Computed values

Formula  Space group  System  Theory  Energy relative to the unstrained cell [meV/atom]  Uniaxial stress, positive in tension [GPa]
Hg5 S1 Se1 Te3  R3m  +1% strain applied along the [0001] axis  SevenNet-l3i5 (machine-learned potential)  0.510  0.486
Ba1 N4 Sn2 Sr1  I$\bar{4}$  +0.5% strain applied along the [110] axis  vdW-DF-cx  -0.058  0.002